Calculated properties

r²SCAN + spin-orbit coupling predicts that In₃AlSb₄ in I4̄2m (remark: The undoped crystal's own electrons and holes change the coefficient by 10 μV/K or more up to 10¹⁸ per cm³ at 600 K and up to 10¹⁹ at 900 K, and the second set's often at heavier doping and lower temperature too. Those values, of which some even have their sign reversed, hang on the gap, and on giving electrons and holes the same relaxation time. r2SCAN usually makes a gap too narrow. HSE06 gives these bands a gap of 0.64 eV) has a Seebeck coefficient α at 300 K without doping of -515 uV/K, a Seebeck coefficient α at 600 K without doping of -254 uV/K and a Seebeck coefficient α at 900 K without doping of -195 uV/K.
HSE06 + spin-orbit coupling predicts that K₂Ag₄S₃ in C2/m has an intrinsic Seebeck coefficient along the direction of highest electrical conductivity at 600 K of 311 uV/K, an intrinsic Seebeck coefficient along the direction of highest electrical conductivity at 900 K of 264 uV/K, an intrinsic S at T = 600 K along the principal axis with the second-largest σ of -474 uV/K, an intrinsic S at T = 900 K along the principal axis with the second-largest σ of -357 uV/K, an undoped Seebeck coefficient along the third-best conducting direction at 600 K of -721 uV/K and an undoped Seebeck coefficient along the third-best conducting direction at 900 K of -533 uV/K.
r²SCAN + spin-orbit coupling gives n-type conduction in BiIn₂S₄ in Imma (remark: The undoped crystal's own electrons and holes change the coefficient by 10 μV/K or more up to 10²¹ per cm³ at 300 K, up to 10²¹ at 600 K and up to 10²¹ at 900 K, and the second set's often at heavier doping and lower temperature too. Those values hang on the overlap, and on giving electrons and holes the same relaxation time. r2SCAN can close a real gap. HSE06 gives these bands no gap) a thermopower at 900 K for a doping level of 1e+18 cm⁻³ of -9 uV/K, a thermopower at 900 K for a doping level of 1e+19 cm⁻³ of -9 uV/K, a thermopower at 900 K for a doping level of 1e+20 cm⁻³ of -9 uV/K and a thermopower at 900 K for a doping level of 1e+21 cm⁻³ of -4 uV/K.
r²SCAN + spin-orbit coupling predicts that holes in AgInGeS₄ in I4̄ has a thermopower at 300 K for a doping level of 1e+18 cm⁻³ of 713 uV/K, a thermopower at 300 K for a doping level of 1e+19 cm⁻³ of 515 uV/K, a thermopower at 300 K for a doping level of 1e+20 cm⁻³ of 320 uV/K and a thermopower at 300 K for a doping level of 1e+21 cm⁻³ of 148 uV/K.